We ran hybrid DFT (HSE06) on hydrogen interstitial close to the amorphous HfO$_2$/amorphous In$_3$GaZn$_2$O$_8$ interface (distance to interface 1 = 1.7 Å, in a-HfO$_2$, CN(O) = 1 at q = +1, CN(In) = 1 and CN(Zn) = 1 at q = -1) (remark: one site in one model; one charge is only metastable; its depth differs with its charge; this method missed its lab check; includes rebonding) and found that its mass-weighted displacement ΔQ between the charge states (+1/-1) is 15.2 amu^½ Å.

When one impact of a neutral 25 eV Ar atom on Cl-terminated Si$_{0.5}$Ge$_{0.5}$(100)-(2×1) (one Cl per dimer atom) (incident along the normal, on a line that passes 0.53 Å from Cl 2.0 Å above the top and 1.22 Å from Ge at the top, slab at 0 K) is calculated with r²SCAN molecular dynamics (remark: not checked against measurements; one trajectory, not a mean), the number of the slab's bonds left broken (between the atoms that remain, after relaxing) is 4 and the number of new bonds in the slab (between the atoms that remain, after relaxing) is 9.

When one H substituting for O in amorphous In-Ga-Zn oxide (In:Ga:Zn = 3:1:1) (q = +1, H–In = 1.97 and 2.05 Å, nearest O at 2.55 Å from H) is calculated with DFT (r2SCAN) (remark: a learned potential made the glass; this method's wavenumbers just missed their lab check), the highest harmonic wavenumber of H is 1192 cm-1 and the Bader charge of H is -0.48 e.

When *Mo(OH)Cl$_4$ + *H → *MoCl$_4$ + *H$_2$O on Mo(111) is calculated with r²SCAN+rVV10//rev-vdW-DF2 (remark: this method puts whole depositions too far uphill), the reaction energy (each species adsorbed separately) is 1.43 eV.